According to r2SCAN, F impurity at the Σ9 (221)[1-10] symmetric tilt grain boundary in face-centered cubic Ir (lowest-energy site, one solute atom per 0.89 nm²) has a minimum F-Ir distance from the solute of 2.01 Å, a net Bader charge of the F solute of -0.66 e and a fluorine solute atomic volume from Voronoi analysis of 15.9 Å3.